| formula | case | theory | number of severed backbonds in the slab cell |
|---|---|---|---|
| initially bare ZrN(100), after adsorbing 7.2 Br per nm² | 0.84 nm² cell | r2SCAN+rVV10 | 0 |